Simulation summary

HSE06 predicts that KCu2NbSe4 [Ama2] (at 4 gigapascals) has a calculated Eg^dir of 2.130 eV.

LDA gives BaTiO3 [Amm2] (at 9 gigapascals) a calculated Eg^dir of 2.185 eV. In experiments on BaTiO3 (tetragonal, P4mm) at ambient pressure, the smallest direct gap is 3.05 eV (single crystal, 298 K, from k^2 extrapolation, optical absorption edge).

GW (G0W0 from PBE) predicts that Ge2Ga2O5 [P-3m1] (at 1.5 gigapascals) has a calculated Eg^dir of 1.386 eV.

GW (G0W0 from PBEsol) gives OsSe2 [Pnnm] a calculated Eg^dir of 0.577 eV.